Calculated properties

At the SevenNet-l3i5 (machine-learned potential) level, YGeTaO6 [P-31c] shows a bulk modulus of 153 GPa. At the vdW-DF level, PbH2S2 [P-3m1] shows a bulk modulus of 17 GPa. According to PET-OMat-S (machine-learned potential), MnSc2Mg2 [I4/mmm] has a bulk modulus of 48 GPa. According to SevenNet-l3i5 (machine-learned potential), AuNi2Mn2 [P4/mbm] (remark: doubtful: it relaxed to a cell whose proportions differ from the given one's by over 8%) has a bulk modulus of 93 GPa. At the DFT (PBEsol) level, ZnNiFe2C [P4/mmm] shows a bulk modulus of 217 GPa. At the PET-MAD-S 1.6 (machine-learned potential) level, SnIn2STe2 [P3m1] shows a bulk modulus of 31 GPa. At the PET-OMat-S (machine-learned potential) level, PdFeAs [P4/nmm] shows a bulk modulus of 151 GPa. According to DFT (PBEsol), Ru2CoSb [Fm-3m] has a bulk modulus of 235 GPa. At the DFT (PBEsol) level, CuSc2 [I4/mmm] shows a bulk modulus of 74 GPa. At the MACE-MPA-0 (machine-learned potential) level, BiAlRbH [P3m1] shows a bulk modulus of 21 GPa. According to PET-OMat-S (machine-learned potential), Sn3Zn2Te5 [R-3m] has a bulk modulus of 42 GPa. According to DFT (PBEsol), CuY3Mg3Si2 [P-62m] has a bulk modulus of 75 GPa. According to SevenNet-0 (machine-learned potential), LaAuIn5 [P4/mmm] has a bulk modulus of 48 GPa. According to DFT (PBEsol), InGaPSb [P3m1] has a bulk modulus of 58 GPa. At the DFT-LDA level, ZrBaN2 [R-3m] shows a bulk modulus of 159 GPa. At the DFT (r2SCAN) level, ordered Mg0.4Cd0.6S [I-4m2] (on the lattice of Mg2Cd3Se5) shows a bulk modulus of 32 GPa.